DFT results

Task: estimate the DFT-HSE06 result for neutral V(N) (2-fold site) in SrN₆ in Fddd (56-atom cell, N-rich).
Answer: formation energy 0.5 eV

Task: estimate the PBEsol+D3(BJ) result for a neutral H vacancy (site 3 of 5) in C6NH6Br3 in P21/m (32-atom cell, from the pure elements) (remark: doubtful: it includes the strain energy of another functional's geometry).
Answer: formation energy 3.0 eV

Task: estimate the r2SCAN+D4 result for neutral Ga(Al) (site 2 of 2) in ordered Ga₀.₅Al₀.₅Sb in C222 (24-atom cell, from the pure elements) (remark: doubtful: it includes the strain energy of another functional's geometry).
Answer: formation energy 0.1 eV

Task: estimate the DFT-r2SCAN result for neutral V(Nb) (site 2 of 3) in Nb₄WCr₃N₄ in Amm2 (24-atom cell, from the pure elements).
Answer: formation energy 3.3 eV